First-principles data

HSE06@PBE predicts that alpha-cristobalite GeO2 (P41212) (+1.6% biaxial strain in the (110) plane, other dimensions held) has a calculated smallest direct gap of 5.294 eV. When unstrained GeO2 (rutile, P42/mnm) is measured, the band gap is 4.68 eV.
DFT-r2SCAN predicts that CaCrF4 (I4/mcm, No. 140) (spin-restricted) has a calculated smallest direct gap of 0.221 eV.